Calculated properties

Q: What does a tunnelling model on HSE06 with spin–orbit coupling give for wide sample 3 of the contact of amorphous Ti<sub>0.50</sub>(Si,Ge)0.50 on Si<sub>0.5</sub>Ge<sub>0.5</sub> with Ge replaced by Ga at plane 5, site 8 (1 Ge and 3 Si neighbours)?
A: The log10 of the contact resistivity in Ω cm² is -9.17.

Task: estimate the a tunnelling model on HSE06 (VASP, unrelaxed) result for Ga_Si at the a-Ti<sub>0.50</sub>Si<sub>0.50</sub>/Si contact (plane 3, site 1, 4 Si neighbours, wide sample 1).
Answer: log10 of the contact resistivity in Ω cm² -8.43

Q: What does a tunnelling model on HSE06 with spin–orbit coupling give for As for Si in plane 5 (site 1, with 1 Ge and 3 Si as neighbours) at a contact of amorphous Ti0.33(Si,Ge)0.67 on Si0.5Ge0.5, sample 4?
A: The log10 of the contact resistivity in Ω cm² is -9.49.